We ran r2SCAN+rVV10 on the (11-20) facet of Ga2Al3P4As (R3m) (7.8 Å thin film) and found that its ionization potential is 5.78 eV.
We ran PBE+D3(BJ) on a sheet of MnBi2Te4 (R-3m) (2-layer slab) and found that its ionization potential is 4.56 eV.